Simulation summary

Crystal, Case, Theory, Remark, Vacuum level at the polarization's positive face minus that at its negative face [eV]
unsupported (111) nanosheet comprising 2 cationic layers of orthorhombic Pca21-ZrO2, "bulk P along [001], H2O surface density of 4 per 46 Å² on each of the two faces", PBEsol on r2SCAN+rVV10 geometries, not checked against measurements; some molecules are loosely bound and turn easily; sensitive to the arrangement of H, -0.22
unsupported (001) nanosheet comprising 3 cationic layers of orthorhombic Pca21-HfO2, "bare slab, polar direction along c", PBEsol on r2SCAN+rVV10 geometries, not checked against measurements; it may have no barrier to the lower form; only metastable, -2.39
unsupported (011) nanosheet comprising 8 cationic layers of orthorhombic Pca21-Hf0.5Zr0.5O2, "polar axis c, Hf and Zr in alternate planes, with 1 × (O²⁻ added on the positive face and O²⁻ taken off on the negative face) per 37 Å² cell", r2SCAN on r2SCAN+rVV10 geometries, not checked against measurements; it may have no barrier to the lower form; only metastable, 1.46